Simulation summary

* AlAuSe2 [No. 31], -1.2% uniaxial deformation along [100]: PBE+D3(BJ) volume per atom 23 A^3/atom
* CoCuAl5 [Cm], -1% biaxial strain in the (010) plane: EAM (force field) volume per atom 15 A^3/atom
* ordered Ge0.5Si0.5O2 [No. 65], +3% uniaxial deformation along [010]: DFT-PBEsol calculated energy band gap 2.4 eV
* BiBaSe2Br [No. 107]: DFT-PBEsol volume per atom 35 A^3/atom
* HfGeSi2O8 [No. 47]: DFT-PBEsol calculated smallest direct gap 1.607 eV
* Mg3H4Se5 [No. 164]: PET-OMat-S+D3(BJ) (machine-learned potential) volume per atom 18 A^3/atom
* ordered In0.5Ga0.5Sb [No. 156], (0001) in-plane biaxial strain of +2%: DFT-PBEsol volume per atom 32 A^3/atom
* Li2N2S3O3 [No. 5], +2% uniaxial deformation along [100]: PBE+D3 (remark: doubtful) orientationally averaged effective hole mass (harmonic average) 1.994 mₑ